Simulation summary

DFT-HSE06 gives a C dangling bond (backed by three C) near the interface of SiO2 on diamond(111) (0.9 Å into the diamond from interface 2) (remark: one site in one model; shallow levels aren't counted) a stable charge with the Fermi level at the VBM of diamond of 1 e and a stable charge with the Fermi level at the CBM of diamond of -1 e.